Task: estimate the LDA result for a neutral Cu interstitial in t-Te (vs. pure elements, 27 atoms/cell) (remark: doubtful: it includes the strain energy of another functional's geometry).
Answer: E_f 0.7 eV

Q: What does GGA-PBE give for the neutral N vacancy in TiN (32-site supercell, μ_Ti at the Ti-rich limit) (remark: doubtful: it includes the strain energy of another functional's geometry)?
A: The E_f is -0.9 eV.